Calculated properties

Q: What does optB88-vdW//rev-vdW-DF2 give for the reaction SiI3OC(CH3)(CHC(CH3)(O))* → SiI2OC(CH3)(CHC(CH3)(O))* + I* on Co/Si-terminated CoSi2(110) (remark: the same calculation in rev-vdW-DF2 missed its lab check; the saddle has no imaginary mode on a rigid slab)?
A: The transition-state level on the energy profile, with the gas-phase reactant as zero is -2.01 eV.

Task: estimate the rev-vdW-DF2 result for the reaction CH3OH* → CH3O* + H* on Mo(110) precovered with 3.6 PF3 per nm² (1.12 nm² cell) (remark: this method missed its lab check on clean surfaces' barriers; any barrier to entering the layer is left out).
Answer: transition-state level on the energy profile, with the gas-phase reactant as zero -0.76 eV

Task: estimate the r2SCAN+rVV10//rev-vdW-DF2 result for the conversion of adsorbed HCOOH to adsorbed CHOH plus adsorbed oxygen on Ru(0001) covered beforehand by 0.6 p-cymene per nm² (1.59 nm² cell, cymene: p-cymene) (remark: the same calculation in rev-vdW-DF2 missed its lab check on clean surfaces' barriers; any barrier to entering the layer is left out).
Answer: transition-state level on the energy profile, with the gas-phase reactant as zero -0.50 eV

Q: What does r2SCAN+rVV10//rev-vdW-DF2 give for I transfer from adsorbed SiI$_3$OCH(CH$_3$)$_2$ to the Si/Ti-terminated C54-TiSi$_2$(131) surface (unit cell with a < b < c) to give SiI$_2$OCH(CH$_3$)$_2$* and I* (remark: the same calculation in rev-vdW-DF2 missed its lab check; it probably has a faster way to split; the top lies below the separated reactants or products)?
A: The transition-state level on the energy profile, with the gas-phase reactant as zero is -2.81 eV.

Q: What does rev-vdW-DF2 give for the reaction IrCp(CO)2* → Ir(CO)2* + (Cp)* on Ir(111) precovered with 1.9 (Cp) per nm² (1.61 nm² cell) (remark: this method missed its lab check on clean surfaces' barriers; the layer has a lower arrangement that the search missed)?
A: The transition-state level on the energy profile, with the gas-phase reactant as zero is -2.47 eV and the transition-state energy relative to that on the clean surface, both referenced to the gas phase is 0.67 eV.

Task: estimate the r2SCAN+rVV10//rev-vdW-DF2 result for the reaction Si3H8* → SiH3SiHSiH3* + H* on Si-terminated Mo3Si(110) precovered with 14.8 F per nm² (1.35 nm² cell) (remark: the same calculation in rev-vdW-DF2 missed its lab check on clean surfaces' barriers; the surface itself rearranges; counts from the reactant's rearranged layer; may include a further rebuilding of the surface).
Answer: transition-state level on the energy profile, with the gas-phase reactant as zero 0.48 eV

Task: estimate the RPBE//rev-vdW-DF2 result for the loss of one H atom from adsorbed RhH(CO)$_4$ to the Rh(111) surface, leaving Rh(CO)$_4$* and H* (remark: it probably has a faster way to split).
Answer: transition-state level on the energy profile, with the gas-phase reactant as zero -1.95 eV

Task: estimate the r2SCAN+rVV10//rev-vdW-DF2 result for Al(CH$_3$)$_2$Cl* dissociation to Al(CH$_3$)$_2$* and Cl* on the Al/Rh-terminated RhAl(110) surface at a preadsorbed F coverage of 11.9 nm⁻² (supercell area of 1.01 nm²) (remark: the same calculation in rev-vdW-DF2 missed its lab check on clean surfaces' barriers; the layer has a lower arrangement that the search missed; the surface itself rearranges; may include a further rebuilding of the surface; any barrier to entering the layer is left out).
Answer: transition-state level on the energy profile, with the gas-phase reactant as zero -1.62 eV